DFT results

HSE06 predicts that a regular Hf-O bond in the interfacial region of orthorhombic Hf<sub>0.5</sub>Zr<sub>0.5</sub>O<sub>2</sub>(100) on amorphous Al<sub>2</sub>O<sub>3</sub> (0.0 Å into the amorphous Al2O3 from interface 1, total charge 0, reaction: among the atoms of Hf-O + H2, a step that breaks Hf-O and H-H and forms Zr-H, Al-H and O-H) (remark: one path at one site in one model; not checked against measurements) has an E<sub>IS</sub> − E(site⁰) − E(H<sub>2</sub>, gas) of 0.37 eV and a final-state energy on the reaction path, measured from the unreacted neutral site and isolated H<sub>2</sub> of 0.91 eV. HSE06+D3(BJ) gives a normal Al-O bond near the interface of a-Al<sub>2</sub>O<sub>3</sub> on a MoS<sub>2</sub> monolayer (2.1 Å into the amorphous Al2O3 from interface 1, total charge 0, reaction: Al-O + H2 → Al-H + H-O) (remark: one path at one site in one model; may include a change elsewhere in the stack; not checked against measurements) an E<sub>IS</sub> − E(site⁰) − E(H<sub>2</sub>, gas) of 0.71 eV and an E<sub>TS</sub> − E(site⁰) − E(H<sub>2</sub>, gas) of 2.33 eV.